Calculated properties

AlGaBN3 (space group P3m1), at 5 GPa
functional: GGA-PBE
direction-averaged hole mass m_h (harmonic mean): 0.586 m_e

Hg3Mg3Se5S (space group Cm), +0.5% biaxial strain in the (001) plane
functional: GGA-PBE
direction-averaged hole mass m_h (harmonic mean): 0.140 m_e
energy relative to the unstrained structure: 0.346 meV/atom
avg. in-plane stress (+ = tension): 0.410 GPa

spinel Y2CdS4
functional: optB88-vdW
direction-averaged hole mass m_h (harmonic mean): 0.512 m_e

ordered InP0.75As0.25 (space group Cm), +1% biaxial strain in the (001) plane
functional: GGA-PBEsol
remark: doubtful: the gap is so narrow that the bands may be inverted
direction-averaged hole mass m_h (harmonic mean): 0.072 m_e